Calculated properties

In₂GaAlSb₄ in Cm, (010)-oriented surface, film thickness 6.8 Å
functional: r2SCAN+D3(BJ)
remark: doubtful: it includes the strain energy of another functional's geometry
surface energy: 0.64 J/m²

TiSi₃C₄ in Pmm2, neutral Si-site vacancy (site 2 of 2), vs. pure elements, 32 atoms/cell
functional: MACE-MPA-0 (machine-learned potential)
formation energy: 5.85 eV

Li₄TaNb₃O₁₂ in R3
functional: MACE-MPA-0+D3(BJ) (machine-learned potential)
shear modulus (Hill average): 64.73 GPa
Young's modulus (Hill average): 162.8 GPa
highest zone-centre vibration of the computed cell: 878.4 cm⁻¹
energy of mixing from LiTaO3 and LiNbO3 in the R3c structure: -4.786 meV/atom
Poisson's ratio (Hill average): 0.257
longitudinal speed of sound in a polycrystal: 6.136 km/s

SiC (silicon carbide) in P6₃/mmc
functional: DFT-PBE
remark: doubtful
density of states within about 0.4 eV of the Fermi level: 0.098 states/eV per atom

CsCl-type TiOs
functional: DFT-PBEsol
lattice constant a: 3.061 Å
measured: a = 3.077 Å (B2)

IrCuAl₂ in Cmme, (110)-oriented surface, film thickness 6.5 Å
functional: rev-vdW-DF2
density of states within about 0.2 eV of the Fermi level: 0.501 states/eV per atom

Hf₃MoC₄ in R-3m, neutral Mo on the Hf site (site 1 of 2), vs. pure elements, 32 atoms/cell
functional: DFT-PBEsol
formation energy: 2.22 eV

CdMg2ZnTe4 in Pm
functional: r2SCAN+D3(BJ)
mean electronic relative permittivity: 6.086
long-wavelength refractive index (mean over directions): 2.467